The Cl_S defect (next to 3 W) in NbWS4 (niobium tungsten sulfide) (space group No. 187) (doped with 25% chlorine and biaxially strained by +3% in the (0001) plane) was studied in rSCAN, where its DOS within ~0.4 eV of EF equals 0.734 states/eV per atom.
The In_Sn defect in Ba2TaSnO6 (barium tantalum tin oxide) (space group No. 123) (1 in every 4 substituted) was studied in DFT (PBE), where its DOS within ~0.4 eV of EF equals 0.059 states/eV per atom.
Within vdW-DF-C09, Zr3Hf2C2N3 (space group No. 71) is found to have a DOS within ~0.4 eV of EF of 0.247 states/eV per atom.
TaW2MoS8 (tantalum tungsten molybdenum sulfide) (space group No. 25) was studied in DFT (PBE), where its DOS within ~0.4 eV of EF equals 0.208 states/eV per atom.
The As_S defect (next to 3 Nb) in MoNbSSe3 (space group No. 156) (1 in every 6 substituted) was studied in r2SCAN+D3(BJ), where its DOS within ~0.4 eV of EF equals 0.368 states/eV per atom.
Within r2SCAN meta-GGA, PtPd3Ge2Si2 (space group Pm) is found to have a DOS within ~0.4 eV of EF of 0.248 states/eV per atom.
La2PdCuSb4 (lanthanum palladium copper antimonide) (space group No. 115) was studied in DFT (PBEsol), where its DOS within ~0.4 eV of EF equals 0.460 states/eV per atom.
Ti-site vanadium in Hf2TiC3 (hafnium titanium carbide) (space group No. 10) (1 in every 4 substituted) was studied in DFT (PBEsol), where its DOS within ~0.4 eV of EF equals 0.201 states/eV per atom.
Within DFT-LDA, a neutral Si vacancy (site 2 of 2) in PtPdSi2 (space group Pmn21) (32-atom cell) is found to have a DOS within ~0.4 eV of EF of 0.229 states/eV per atom.
The Al_Si defect (next to 3 Nb, 9 Si and 2 Ta) in Ta2NbSi6 (tantalum niobium silicide) (space group No. 21) (16.7% Al substitution) was studied in DFT (PBE), where its DOS within ~0.4 eV of EF equals 0.261 states/eV per atom.
ordered Ta1.5Nb0.5CrC3 (space group No. 25) was studied in DFT-LDA, where its DOS within ~0.4 eV of EF equals 0.460 states/eV per atom, its spin polarization near the Fermi level equals 25.23 % and its largest local magnetic moment (spin contribution) equals 1.749 μB.
Within DFT (PBE), Ga substituting for Li in Li2Sn5 (space group P4/mbm) (1 in 8) (remark: doubtful) is found to have a DOS within ~0.4 eV of EF of 0.381 states/eV per atom.
Within DFT (PBEsol), Ru3Ti2Al intermetallic (space group No. 164) is found to have a DOS within ~0.4 eV of EF of 0.458 states/eV per atom, an orientationally averaged unscreened plasma frequency of 4.089 eV, a ħω_p,ab of 3.906 eV, an ωp ∥ c of 4.433 eV, an orientation-averaged ρλ product of 13.94 10⁻¹⁶ Ω m² and a basal-plane resistivity scaling figure of merit (ρ0λ) of 15.66 10⁻¹⁶ Ω m².
Within DFT (PBEsol), the neutral Re_W defect in WReO6 (tungsten rhenium oxide) (space group No. 123) (32 atoms/cell) is found to have a DOS within ~0.4 eV of EF of 0.195 states/eV per atom.
Within r2SCAN meta-GGA, Ti2C (space group Fd-3m) is found to have a DOS within ~0.4 eV of EF of 0.489 states/eV per atom.
The Sc_Y defect in YCI (space group No. 12) (25% Sc substitution) was studied in SCAN, where its DOS within ~0.4 eV of EF equals 0.256 states/eV per atom.
Within r2SCAN meta-GGA, the neutral Vac_Cu defect in Ti2W2Cu intermetallic (space group No. 8) (25 atoms/cell) is found to have a DOS within ~0.4 eV of EF of 0.906 states/eV per atom.
A neutral Ag vacancy in AgCu2Sn (space group P21/m) (32-atom cell) was studied in DFT-LDA, where its DOS within ~0.4 eV of EF equals 0.262 states/eV per atom.
Zn substituting for Al (next to 8 Al, 3 Mo and 1 Ti) in TiMoAl6 (space group C2/m) (1 in 18) was studied in DFT (PBEsol), where its DOS within ~0.4 eV of EF equals 0.311 states/eV per atom.
Ru substituting for Co in CoCu2 (space group Fm-3m) (12.5% Ru) was studied in LAK, where its DOS within ~0.4 eV of EF equals 0.408 states/eV per atom, its spin polarization near the Fermi level equals -31.26 %, its M_tot per cell equals 16.32 μB and its largest local magnetic moment (spin contribution) equals 2.002 μB.
Within RPBE, NbP (niobium phosphide) (space group No. 194) is found to have a DOS within ~0.4 eV of EF of 0.444 states/eV per atom.
The I_Te defect (site 2 of 4) in W3NbSe2S2Te4 (space group No. 6) (12.5% I substitution) was studied in PBE+D3(BJ) (remark: doubtful: the average over energy may be far from the value at the Fermi level itself, and can even change the other way), where its DOS within ~0.4 eV of EF equals 0.325 states/eV per atom.
Within DFT-LDA, the neutral Ti_Zr defect in ZrTiN (zirconium titanium nitride) (space group No. 31) (24 atoms/cell) is found to have a DOS within ~0.4 eV of EF of 0.569 states/eV per atom.
Ti3TaSi2Ge2 (space group No. 47) was studied in r2SCAN meta-GGA, where its DOS within ~0.4 eV of EF equals 0.528 states/eV per atom.